Q: What does optB88-vdW//rev-vdW-DF2 give for the reaction Al(CH3)2Cl* → Al(CH3)Cl* + CH3* on the Al/Sc termination of Al3Sc(111) precovered by CH3 at 8.6 per nm² (surface cell area 1.16 nm²) (remark: the same calculation in rev-vdW-DF2 missed its lab check on clean surfaces' barriers; it binds differently on the clean surface)?
A: The ETS(covered) − ETS(clean), both relative to the gas phase is 2.46 eV.

Q: What does HSE give for interstitial H near the interface of HfSiO4 on Si(001) (0.6 Å into the Si from interface 1, the upper (001) face of Si against HfSiO4, bonded to 1 O at charge +1, bonded to 2 Hf at charge -1, Fermi level at the VBM of Si, against H2 molecules) (remark: one site in one model; its depth differs with its charge; not checked against measurements)?
A: The formation energy for a defect charge of +1 is -0.38 eV and the formation energy for a defect charge of -1 is 1.91 eV.

Q: What does r²SCAN give for a Ta_Hf-N_O pair in polar orthorhombic HfO2 (Pca2_1) (charge-state-specific ground-state geometry) (remark: not checked against measurements)?
A: The relaxation volume in charge state 0 is -1.4 Å³, the formation energy sensitivity to equibiaxial tensile strain in the (001) plane for the defect with charge 0, ∂E_form/∂ε is 33 meV/% and the strain coefficient of the formation energy for uniaxial stress along [100], tension positive, charge state q = 0 is 6 meV/%.

Task: estimate the r²SCAN result for a Sr_Zr-N_O pair in m-ZrO2 (charge +3, at a 3-fold site of O, C1 symmetry, local vibrational mode: the highest of 2) (remark: its lab check passed, but had no case like this).
Answer: harmonic wavenumber ν̃ 1269 cm-1, ν̃_harm (¹⁴N → ¹⁵N at the defect's N) 1246 cm-1 and harmonic LVM frequency with one ¹⁶O located 1.27 Å from the defect N replaced by ¹⁸O 1251 cm-1